Computed values

When MoIr5 (P-62m, no. 189) is calculated with r2SCAN, the lightness (L*) is 85, the color coordinate a* is 1, the CIELAB b* (+ yellow, − blue) is 1 and the CIELAB chroma is 1. When SrInBi (Pnma, no. 62) is calculated with r2SCAN+rVV10, the lightness (L*) is 76, the color coordinate a* is -3, the CIELAB b* (+ yellow, − blue) is -1 and the CIELAB chroma is 3. We ran r2SCAN on Ti4RhGa3 (P4/mmm, no. 123) and found that its lightness (L*) is 79, its color coordinate a* is 1, its CIELAB b* (+ yellow, − blue) is 6 and its CIELAB chroma is 7. When CaCu5-type YFe5 is calculated with r2SCAN, the lightness (L*) is 78, the color coordinate a* is 1, the CIELAB b* (+ yellow, − blue) is 2 and the CIELAB chroma is 2. We ran r2SCAN on Cu3SiSe2S2 (C2, no. 5) and found that its lightness (L*) is 48, its color coordinate a* is 0.00, its CIELAB b* (+ yellow, − blue) is -12 and its CIELAB chroma is 12. We ran r2SCAN on MgRh2In2 (P4/mbm, no. 127) and found that its lightness (L*) is 75, its color coordinate a* is -3, its CIELAB b* (+ yellow, − blue) is 8 and its CIELAB chroma is 9. We ran r2SCAN on Ta2VB4 (Immm, no. 71) and found that its lightness (L*) is 76, its color coordinate a* is 1, its CIELAB b* (+ yellow, − blue) is 0.00 and its CIELAB chroma is 1. We ran r2SCAN on Ti2O (Cmcm, no. 63) and found that its lightness (L*) is 78, its color coordinate a* is 1, its CIELAB b* (+ yellow, − blue) is 0.00 and its CIELAB chroma is 1. When La2Pd6Au (P-3m1) is calculated with r2SCAN, the lightness (L*) is 77, the color coordinate a* is 1, the CIELAB b* (+ yellow, − blue) is 3 and the CIELAB chroma is 3. When CaPd4AuSn2 (R-3m, no. 166) is calculated with r2SCAN, the lightness (L*) is 71, the color coordinate a* is 4, the CIELAB b* (+ yellow, − blue) is 5 and the CIELAB chroma is 6. We ran r2SCAN on Co2NiRh (Pmma, no. 51) and found that its lightness (L*) is 85, its color coordinate a* is 1, its CIELAB b* (+ yellow, − blue) is 0.00 and its CIELAB chroma is 1. When ordered Zr0.5Ti0.5Si (P21/m, no. 11) is calculated with r2SCAN, the lightness (L*) is 75, the color coordinate a* is 2, the CIELAB b* (+ yellow, − blue) is 3 and the CIELAB chroma is 3. We ran r2SCAN on NaZrS2 (R-3m, no. 166) and found that its lightness (L*) is 42, its color coordinate a* is 1, its CIELAB b* (+ yellow, − blue) is -25 and its CIELAB chroma is 25. When V4Mo3Al (P4/mmm, no. 123) is calculated with r2SCAN, the lightness (L*) is 81, the color coordinate a* is 3, the CIELAB b* (+ yellow, − blue) is 0.00 and the CIELAB chroma is 3. We ran r2SCAN+rVV10 on BaPdSnBi (Cmcm, no. 63) and found that its lightness (L*) is 77, its color coordinate a* is 0.00, its CIELAB b* (+ yellow, − blue) is 9 and its CIELAB chroma is 9. When RhCu2Au (P4/mmm, no. 123) is calculated with r2SCAN, the lightness (L*) is 84, the color coordinate a* is -1, the CIELAB b* (+ yellow, − blue) is 2 and the CIELAB chroma is 3.